Calculated properties

Crystal & Space group & System & Theory & Remark & Magnetic moment [μB per atom] & experimental value \\
\hline
MgCrAs (magnesium chromium arsenide) & Pnma, orthorhombic & - & DFT (PBE) & - & 0.00 & - \\
ZrMnSi & Pnma & spins ferromagnetic & DFT (PBEsol) & - & 0.50 & - \\
Sr5V3Fe2O15 & P-3m1 & - & PBE+U & - & 0.36 & - \\
FeCoB (iron cobalt boride) & Ima2, orthorhombic & +1.5% biaxial (001) strain at constant perpendicular cell length & DFT (PBEsol) & - & 1.00 & - \\
Mo-Co compound Mo$_6$Co$_7$ & R$\bar{3}$m, rhombohedral & +1.6% (0001) biaxial strain & DFT (PBE) & - & 0.15 & - \\
Co-Fe compound CoFe & R$\bar{3}$m, rhombohedral & - & r2SCAN meta-GGA & - & 0.00 & CoFe (ordered CsCl type, Pm-3m): saturation moment per atom 2.5 μB (298 K, atomically ordered, approximate value) \\
Co$_2$InAlO$_5$ (cobalt indium aluminum oxide) & P6$_3$/mmc, hexagonal & - & r2SCAN meta-GGA & - & 0.00 & - \\
LaCoF$_6$ (lanthanum cobalt fluoride) & P4$_2$/mcm, tetragonal & - & PBE+U & - & 0.50 & - \\
CoCrGe$_2$ (cobalt chromium germanide) & P2$_1$, monoclinic & [001] axis strained by -3%, remaining dimensions unchanged & vdW-DF2 & - & 0.23 & - \\
NiAsVO5 & C2/c & - & PBE+U & - & 0.50 & - \\
Fe-Pt-Ni compound FePtNi & P3m1, trigonal & -2% (0001) biaxial strain & DFT (PBEsol) & - & 1.24 & - \\
LaGdO$_3$ (lanthanum gadolinium oxide) & P3m1, trigonal & - & DFT (PBE) & - & 1.40 & - \\
Gd$_3$Cu$_3$Sb$_4$ (gadolinium copper antimonide) & I$\bar{4}$3d, cubic & - & PBE+U & - & 0.00 & - \\
Sr4Ti2MnO10 & I4/mmm & - & r2SCAN meta-GGA & - & 0.18 & - \\
Ce-Tl compound Ce$_3$Tl & Pm$\bar{3}$m, cubic & +3% (001) biaxial strain & r2SCAN meta-GGA & - & 1.24 & - \\
GdFeO3 & Pm-3m & at 20 GPa & r2SCAN meta-GGA & - & 1.92 & GdFeO3 (orthoferrite, Pnma) at ambient pressure: saturation moment per atom 0.0098 μB (in a saturating field, weak ferromagnetic moment of canted antiferromagnet) \\
CuFe$_3$O$_2$F$_6$ & P2$_1$/c, monoclinic & - & PBE+U & - & 0.00 & - \\
Mn-Fe-Sn compound Mn$_3$Fe$_3$Sn$_2$ & P$\bar{6}$m2, hexagonal & -1.5% (0001) biaxial strain & DFT (PBE) & - & 1.49 & - \\
ordered K$_{1.5}$Na$_{0.5}$CoF$_4$ & P$\bar{3}$m1, trigonal & - & PBE+U & - & 0.43 & - \\
ReRu$_2$Si (rhenium ruthenium silicide) & Fm$\bar{3}$m, cubic & - & DFT (PBEsol) & - & 0.26 & - \\
Fe$_2$SbPSe$_6$ & - & 2D form & revPBE & - & 0.20 & - \\
BaCo$_2$AsPO$_8$ & R3, rhombohedral & - & r2SCAN meta-GGA & - & 0.46 & - \\
MoVN$_2$ (molybdenum vanadium nitride) & P4/mmm, tetragonal & in the unit cell of ZrVN$_2$ & DFT (PBEsol) & doubtful & 0.17 & - \\
calcite-type FeBO3 & R-3c & spins ferromagnetic & HSE03 & - & 1.00 & - \\
NaLi$_2$CuMoSe$_4$ & P$\bar{4}$2m, tetragonal & - & DFT (PBEsol) & not the ground state & 0.22 & - \\
MgCu$_2$O$_3$ (magnesium copper oxide) & Imm2, orthorhombic & - & DFT (PBE) & - & 0.29 & - \\
Mn-Co-Ni compound Mn$_2$CoNi & Pmmm, orthorhombic & - & PW91 & not the ground state & 0.66 & - \\
ordered MnSe$_{0.5}$Te$_{0.5}$ & R$\bar{3}$m, rhombohedral & +3.6% [11$\bar{2}$0]/[1$\bar{1}$00] shear strain & DFT (PBE) & - & 0.00 & - \\
EuCoAl4 & Pmma & - & PBE+U & - & 0.00 & - \\
Tl$_2$MnGeTe$_4$ & I$\bar{4}$2m, tetragonal & +1.2% (001) biaxial strain & RPBE & - & 0.00 & - \\
MnFePtNi5 & Immm & - & DFT-LDA & - & 1.16 & - \\
ordered MnSe$_{0.25}$Te$_{0.75}$ & P4mm, tetragonal & - & rev-vdW-DF2 & not the ground state & 0.74 & - \\